Calculated properties

With TASK, we obtain for interstitial B near the a-Al2O3/a-InGaZn4O7 interface (1.2 Å inside a-InGaZn4O7 from interface 1, O coordination number 3 (q = +3) and 3 (q = +1)) (remark: one site in one model; shallow levels aren't counted; its depth differs with its charge) a lowest-formation-energy charge state across the whole amorphous InGaZn4O7 band gap of 3 e.
With r2SCAN+rVV10, we obtain for the band of the rock of NH2 bonded to Si (mixed with the Si-N stretch of NH bonded to Hf and Si; the lower in wavenumber of 2 such; one mode per cell) at the reacting site after the step N-H* + HfCp(NMe2)3 → N-Hf(C5H5)(NMe2)2* + HNMe2 on β-Si3N4(0001) with surface densities of 6.0 nm⁻² for NH2 and 6.0 nm⁻² for NH (supercell cross-section 1.5 nm²) (remark: the product may have lower forms) a fraction of the band's vibrational character from the assigned motion of 51 %.
With G0W0@ωB97X-D3(BJ)//ωB97X-D3(BJ), we obtain for gaseous Sn(OAc)2 (name: bis(acetato)tin) an electron binding energy of occupied level 1, numbered downward from the highest with degenerate levels taken together of 9.4 eV.
Calculations on the band of the bend of OH bonded to two Zn (mixed with the bend of OH bonded to Ga; bend of OH bonded to Al and Zn; the higher in wavenumber of 2 such; one mode per cell) at the reacting site after the step O-AlCl2* + H2O → O-AlCl(OH)* + HCl (earlier: AlCl3 monomer binds at O-H and loses Cl as HCl) on amorphous InGaZnO4 surface model (OH coverage = 6.9 nm⁻²) (supercell cross-section 1.2 nm²) with rev-vdW-DF2 (remark: not checked against measurements; one small patch, and a learned potential made the glass; the product may have lower forms) yield an IR band intensity per simulation cell (electric field along the surface normal) of 7.5 km/mol.
With HSE06, we obtain for the complex formed by the O vacancy and a substitutional Ti impurity at the Hf site in HfSiO4 (space group I4_1/amd) (minimum-energy configuration at every charge state) (remark: the supercell may bias an open shell's anisotropy; not checked against measurements) a change in defect formation energy at -1.5% volumetric strain under hydrostatic deformation, charge state +1, Fermi level at the VBM of -13 meV, a change in defect formation energy at +1.5% volumetric strain under hydrostatic deformation, charge state +1, Fermi level at the VBM of -11 meV, a change in defect formation energy at -2% biaxial strain in the (001) plane for charge state +1, with the Fermi level at the VBM of -93 meV, a change in defect formation energy at +2% biaxial strain in the (001) plane for charge state +1, with the Fermi level at the VBM of -40 meV, a formation enthalpy change of the defect in charge state +1 with uniaxial loading along [100] to -1% strain, preferred orientation, Fermi energy at the valence-band edge of -103 meV and a formation enthalpy change of the defect in charge state +1 with uniaxial loading along [100] to +1% strain, preferred orientation, Fermi energy at the valence-band edge of -102 meV.
With r2SCAN + T-matrix and Boltzmann transport, we obtain for Ta at an interstitial site in Si-I (defect conc. 1E20/cm3, q = +2, 3 unpaired e⁻, excl. free-carrier scattering) (remark: this method missed its lab check on dopants that give free carriers; leaves out scattering by the defect's spin or reorientation) a κ_ph at 300 K for a 20 nm phonon-boundary scattering length of 11.0 W/(m K), a κ_ph at 300 K for a 100 nm phonon-boundary scattering length of 18.3 W/(m K) and a κ_ph at 300 K for a 1000 nm phonon-boundary scattering length of 25.4 W/(m K).
Calculations on the band of the C-H stretch of CH bonded to two C and two Ru (one mode per cell) at the reacting site before the step C5H5* → C5H4* + H* (earlier: Cp is adsorbed alone) on clean Ru(0001) (supercell cross-section 1.0 nm²) with rev-vdW-DF2 (remark: such values missed their lab check in r2SCAN+rVV10) yield a harmonic frequency of 3035 cm^-1.
Calculations on a C atom (bonded to O and 2 C, and to Ti of the surface) of intact adsorbed hexafluoroacetylacetone (enol) on (111) face of TiN with NH filling all positions of the missing next nitrogen layer (areal coverage of 1.08 per square nanometer) with r2SCAN ΔSCF on r2SCAN+rVV10 geometries (remark: its lab check passed, but had no case like this; an idealized termination; a bond of the surface opens) yield a C 1s binding energy (referenced to the Fermi level, calibrated to one measured line) of 285.67 eV.
With transition-state theory with Eckart tunneling on PBE0-D3(BJ)//ωB97X-D3(BJ), we obtain for the gas-phase formation of Ge(OCH3)4 and H2 from GeH(OCH3)3 and CH3OH by protonolysis (remark: the same calculation in ωB97M-V missed its lab check on rates) a log10 k_HPL at 100 °C (k in cm³/molecule/s) of -32.4, a log10 k_HPL at 200 °C (k in cm³/molecule/s) of -28.9, a log10 k_HPL at 300 °C (k in cm³/molecule/s) of -26.5 and a log10 k_HPL at 400 °C (k in cm³/molecule/s) of -24.7.
With RPBE//r2SCAN+rVV10, we obtain for the reaction Zr(N2H4)* + N2H4(g) → Zr(N2H4)2* at a top Zr atom (originally bonded to 6 F) on ZrF4 (β polymorph), (100) surface (1.54 nm^2 surface supercell) (remark: not checked against measurements; a state may be metastable) a ligand uptake energy (negative = exothermic) of -0.26 eV.
With RPBE on r2SCAN geometries, we obtain for vacancy-mediated migration of Au in RuSi (space group Pm-3m) (on the Si sublattice, in a pair with one Si vacancy) (remark: not checked against measurements; may not be converged with the cell's size) a solute–vacancy binding energy (positive = attractive) of -0.05 eV.
Calculations on a ferroelectric Pca2_1 ZrO2(001) film sandwiched between Ti-terminated TiN(111) electrodes under short-circuit conditions (8 cation planes thick, rock-salt TiN strained to fit the film, abrupt single-domain model, polarization counted from cubic fluorite, with 1/2 O removed for each outermost cation at its top interface) with TASK on r2SCAN+rVV10 geometries (remark: not checked against measurements; a band edge is near the Fermi level in r2SCAN+rVV10, so carriers may spill into the film; electrons in the film probably pin an interface's barrier) yield a Φ_Bn(P↑) − Φ_Bn(P↓), averaged over both interfaces of -0.27 eV.
With ωB97M-V/SMD//B3LYP-D4 with 12 explicit outer waters, we obtain for the solution-phase equilibrium [Zn(C3H4N2)2(H2O)4]²⁺ ⇌ [Zn(C3H4N2)2(OH)(H2O)]⁺ + H⁺ + 2 H2O (solvent: water) (ligand, in any protonation state: imidazole) (remark: this method missed its lab check; the method's mean absolute error on like measurements is 1.6 log units) an ionisation constant pKa at 25 °C of 8.3 and a Δ_rG° at 25 °C of 47.4 kJ/mol.
With rev-vdW-DF2//r2SCAN+rVV10, we obtain for the reaction SiH3(NiPr2) → SiH3* + NiPr2* (dissociative adsorption) on bare Cu(111) (0.88 nm² cell) (remark: not checked against measurements) an E_ads of the unreacted molecule (negative = bound) of -0.69 eV, an energy of the product relative to the separated reactants of -0.08 eV and a ΔE_rxn from the separated reactants to the product, at the most favourable site found of -0.25 eV.
With HSE06, we obtain for a substitutional Sn impurity at the Zn site in ZnTe (space group F-43m) (minimum-energy configuration at every charge state) (remark: not checked against measurements) a diagonal component of the isotropic elastic dipole tensor, P_11 = P_22 = P_33 (charge state +2, E_F at VBM, positive for lattice expansion) of 7.6 eV.
Calculations on the second intermediate in the aqueous cleavage of the Si-O bond of Si(OH)3-OGe(OH)3 (a cluster model of SiGe's oxide) by HF with HCl (3 further explicit waters, etchant at 1 mol/L, its parts already together, associative path; at this point: adduct) with B3LYP-D4/C-PCM yield a Si–O(leaving group) distance of 1.900 Å, a Si–F bond distance (new bond) of 1.680 Å and an entering group–reaction centre–leaving group bond angle of 177 deg.
Calculations on the band of the rock of CH3 bonded to C (mixed with the rock of CH2 bonded to C and N; the highest in wavenumber of 3 such; one mode per cell) at the reacting site after the step O-H* + SiMe3(NEt2) → O-SiMe2(NEt2)* + CH4 on α-cristobalite SiO2(101) with 4.9 single silanols per nm² (1.6 nm² cell) with PBEsol (remark: such values missed their lab check in r2SCAN+rVV10; the product may have lower forms) yield a harmonic frequency of 1168 cm^-1.
Calculations on Zn diffusion along the Σ3(112)[1-10] symmetric tilt GB in bcc Mo with PBEsol (remark: the same calculation in r2SCAN missed its lab check) yield a diffusion activation energy along [1-10], including any defect formation of 3.98 eV, a diffusion activation energy along [11-1], including any defect formation of 3.79 eV, an activation energy difference relative to bulk diffusion, along the easiest direction of -0.39 eV and an activation energy in the easiest direction minus the bulk value, plus the segregation energy of -0.55 eV.
Calculations on an O atom (bonded to 2 In and 2 Zn; 2.53 Å from the defect) at an O vacancy with one H 3.4 Å away (charge -1; as H on metal; the missing O was bonded to 3 In and 1 Zn; the metals nearest to the vacant site are In at 1.7 Å, Zn at 2.0 Å, Zn at 2.2 Å, Zn at 2.7 Å and Zn at 3.0 Å) in amorphous In-Zn oxide (In:Zn = 1:3) with r2SCAN (remark: such values missed their lab check; a learned potential made the glass; it may ionize in a larger cell; metals trap two of the electrons, and in HSE06 such forms are almost never as stable as charge +1) yield a ¹⁷O NMR quadrupolar coupling parameter C_Q of -2.81 MHz and an EFG asymmetry parameter η of 0.28.
With r2SCAN, we obtain for Al on La's site next to Hf on La's site in hexagonal La2O3 (space group P-3m1) (charge -1) (remark: such values missed their lab check) an initial-state O 1s core-level binding energy shift relative to the pristine crystal for an atom 1.3 Å from the defect center of 0.26 eV, an initial-state O 1s core-level binding energy shift relative to the pristine crystal for an atom 1.4 Å from the defect center of 0.21 eV, an initial-state O 1s core-level binding-energy shift relative to the perfect crystal, averaged over 2 atoms 2.7 Å from the defect center of 0.21 eV, an initial-state O 1s core-level binding-energy shift relative to the perfect crystal, averaged over 2 atoms 2.9 Å from the defect center of 0.08 eV, an initial-state O 1s core-level binding energy shift relative to the pristine crystal for an atom 3.6 Å from the defect center of 0.42 eV and an initial-state O 1s core-level binding-energy shift relative to the perfect crystal, averaged over 2 atoms 3.7 Å from the defect center of -0.29 eV.
With r2SCAN, we obtain for Rh interstitial in a-GeSe (averaged over cells with only the lowest-energy site of each counted) (remark: not checked against measurements; a learned potential made the glass) a transition level (3+/+) above E_v of 0.11 eV and a donor level (+/0) above E_v of 0.49 eV.
With r2SCAN, we obtain for Ag diffusion along the coincidence interface of Cu(111) with Ta-terminated trigonal Ta2N(0001) (lattices matched 13:9 by surface cells, in-plane rotation 13.9°, Ta2N lattice strained to fit by -1.2% and -1.2%) (remark: this method missed its lab check; an idealized interface) a segregation energy referenced to the solute's lowest-energy site in bulk Cu (negative values favor segregation) of -0.16 eV.
With PBEsol on HSE06 geometries, we obtain for a substitutional As impurity at the In site in ZB InP (charge +1, spin 1/2, about Td symmetry, nucleus: As with 4 P at 2.45 to 2.47 Å, part of the defect, 2.45 Å from the atom with the most spin) a quadrupole coupling constant e²qQ/h of ⁷⁵As of 0.00 MHz and a local spin population from Voronoi analysis of 0.084 electrons.
Calculations on an ordered monolayer of the carboxylic acid C13H26O2 (R-COOH → RCOO* + ½ H2, R = dodecyl) on bare Ni(111) (3.85 molecules per nm², 1 per cell) with rev-vdW-DF2 yield a count of tail torsion angles in the gauche state of 0 per cell, an average number of bonds between adsorbate and surface, N_b of 2 per molecule and an average adsorbate–substrate bond length d(O–Ni) of 1.94 Å.